Computed values

We ran G0W0@ωB97X-D3(BJ)//ωB97X-D3(BJ) on gaseous SnH2Cl2 (name: dichlorodihydridotin) and found that its binding energy of occupied level 1 (counted from the highest, with levels of like energy grouped) is 11.6 eV.

We ran G0W0@ωB97X-D3(BJ)//ωB97X-D3(BJ) on gaseous AlOBr (name: bromooxoaluminium) and found that its binding energy of occupied level 1 (counted from the highest, with levels of like energy grouped) is 10.2 eV.

When gaseous BH(NEt2) (name: (diethylamido)hydridoboron) is calculated with G0W0@ωB97X-D3(BJ)//ωB97X-D3(BJ) (remark: not checked against measurements), the binding energy of occupied level 1 (counted from the highest, with levels of like energy grouped) is 7.6 eV, the binding energy of occupied level 2 (counted from the highest, with levels of like energy grouped) is 9.8 eV, the binding energy of occupied level 3 (counted from the highest, with levels of like energy grouped) is 12.4 eV, the binding energy of occupied level 4 (counted from the highest, with levels of like energy grouped) is 12.7 eV, the binding energy of occupied level 5 (counted from the highest, with levels of like energy grouped) is 13.1 eV and the binding energy of occupied level 6 (counted from the highest, with levels of like energy grouped) is 13.5 eV.

We ran G0W0@ωB97X-D3(BJ)//ωB97X-D3(BJ) on gaseous ScHCl2 (name: dichlorohydridoscandium) (remark: not checked against measurements) and found that its binding energy of occupied level 1 (counted from the highest, with levels of like energy grouped) is 10.9 eV, its binding energy of occupied level 2 (counted from the highest, with levels of like energy grouped) is 12.1 eV, its binding energy of occupied level 3 (counted from the highest, with levels of like energy grouped) is 12.3 eV, its binding energy of occupied level 4 (counted from the highest, with levels of like energy grouped) is 12.7 eV, its binding energy of occupied level 5 (counted from the highest, with levels of like energy grouped) is 13.3 eV and its binding energy of occupied level 6 (counted from the highest, with levels of like energy grouped) is 24.4 eV.

We ran G0W0@ωB97X-D3(BJ)//ωB97X-D3(BJ) on gaseous SiMe2(SMe) (name: (methanethiolato)dimethylsilicon) (remark: not checked against measurements) and found that its binding energy of occupied level 1 (counted from the highest, with levels of like energy grouped) is 7.4 eV, its binding energy of occupied level 2 (counted from the highest, with levels of like energy grouped) is 9.2 eV, its binding energy of occupied level 3 (counted from the highest, with levels of like energy grouped) is 9.5 eV, its binding energy of occupied level 4 (counted from the highest, with levels of like energy grouped) is 10.5 eV, its binding energy of occupied level 5 (counted from the highest, with levels of like energy grouped) is 10.8 eV and its binding energy of occupied level 6 (counted from the highest, with levels of like energy grouped) is 11.3 eV.

When gaseous W(C6H6)(CO)3 (name: (benzene)tricarbonyltungsten) is calculated with G0W0@ωB97X-D3(BJ)//ωB97X-D3(BJ) (remark: not checked against measurements), the binding energy of occupied level 1 (counted from the highest, with levels of like energy grouped) is 7.3 eV, the binding energy of occupied level 2 (counted from the highest, with levels of like energy grouped) is 11.2 eV, the binding energy of occupied level 3 (counted from the highest, with levels of like energy grouped) is 13.3 eV, the binding energy of occupied level 4 (counted from the highest, with levels of like energy grouped) is 13.8 eV, the binding energy of occupied level 5 (counted from the highest, with levels of like energy grouped) is 14.4 eV and the binding energy of occupied level 6 (counted from the highest, with levels of like energy grouped) is 14.7 eV.

We ran G0W0@ωB97X-D3(BJ)//ωB97X-D3(BJ) on gaseous SiI(OMe) (name: iodo(methoxo)silicon) and found that its binding energy of occupied level 1 (counted from the highest, with levels of like energy grouped) is 9.2 eV, its binding energy of occupied level 2 (counted from the highest, with levels of like energy grouped) is 9.9 eV, its binding energy of occupied level 3 (counted from the highest, with levels of like energy grouped) is 12.2 eV, its binding energy of occupied level 4 (counted from the highest, with levels of like energy grouped) is 13.7 eV, its binding energy of occupied level 5 (counted from the highest, with levels of like energy grouped) is 16.3 eV and its binding energy of occupied level 6 (counted from the highest, with levels of like energy grouped) is 17.9 eV.

When gaseous ZrClBr3 (name: tribromochlorozirconium) is calculated with G0W0@ωB97X-D3(BJ)//ωB97X-D3(BJ) (remark: not checked against measurements), the binding energy of occupied level 1 (counted from the highest, with levels of like energy grouped) is 11.1 eV, the binding energy of occupied level 2 (counted from the highest, with levels of like energy grouped) is 11.9 eV, the binding energy of occupied level 3 (counted from the highest, with levels of like energy grouped) is 12.4 eV, the binding energy of occupied level 4 (counted from the highest, with levels of like energy grouped) is 12.8 eV, the binding energy of occupied level 5 (counted from the highest, with levels of like energy grouped) is 12.8 eV and the binding energy of occupied level 6 (counted from the highest, with levels of like energy grouped) is 13.5 eV.